Computed values

trigonal La₂Pd₂ZnCd [P3̄m1]
functional: mBEEF
remark: doubtful: it includes the strain energy of another functional's geometry
formation energy per atom: -0.69 eV per atom

tetragonal MgPd₄Zn₄ [I4/mmm]
functional: PET-OMat-S (machine-learned potential)
formation energy per atom: -0.45 eV per atom

tetragonal Na₂La₂BiCl₅ [I4/mmm]
functional: PBEsol+D3(BJ)
formation energy per atom: -1.75 eV per atom

rhombohedral Ni₃Tl₂SeS [R3m]
functional: BLYP
remark: doubtful: it includes the strain energy of another functional's geometry
formation energy per atom: -0.05 eV per atom

monoclinic Cu₄AuSn [C2]
functional: hybrid DFT (HSE06)
formation energy per atom: -0.05 eV per atom

W4Nb3ReSn4 [Amm2]
functional: PET-OMat-S (machine-learned potential)
formation energy per atom: 0.03 eV per atom

monoclinic AuSi₄Sb₂ [C2/m]
functional: mBEEF
remark: doubtful: it includes the strain energy of another functional's geometry
formation energy per atom: 0.33 eV per atom

orthorhombic mercury tungstate [Cmcm]
functional: DFT (r2SCAN)
formation energy per atom: -1.63 eV per atom
measured: HgWO4 (C2/c): formation enthalpy = -937 kJ/mol, or -1.62 eV/atom (298 K)

tetragonal NbW₂Re₄ [I4mm]
functional: DFT (r2SCAN)
formation energy per atom: 0.05 eV per atom

orthorhombic Ag₃Sn [Imm2]
functional: DFT-PBEsol
formation energy per atom: -0.01 eV per atom
measured: Ag3Sn (ε, Pmmn): formation enthalpy = -16.7 kJ/mol (298 K, nominal composition Ag0.744Sn0.256, tin solution calorimetry)

trigonal Cd₆Rh₂Pt [P3̄m1]
functional: DFT (LDA)
remark: doubtful: it includes the strain energy of another functional's geometry
formation energy per atom: -0.10 eV per atom

TlSe-type InGaSe2 [I4/mcm], started as I4/mcm
functional: SCAN
remark: doubtful: it includes the strain energy of another functional's geometry
formation energy per atom: -0.53 eV per atom

rhombohedral Pb₄CdSe₅ [R3̄m]
functional: PET-MAD-S 1.6 (machine-learned potential)
formation energy per atom: -0.67 eV per atom

hexagonal Ti₄AuAsO₂ [P6̄m2]
functional: LAK
remark: doubtful: it includes the strain energy of another functional's geometry
formation energy per atom: -1.48 eV per atom

TiGeSe4O12 [P-1]
functional: LAK
remark: doubtful: it includes the strain energy of another functional's geometry
formation energy per atom: -1.46 eV per atom

Mg8S3O2SeTe2 [Pmm2]
functional: DFT-PBEsol
formation energy per atom: -1.38 eV per atom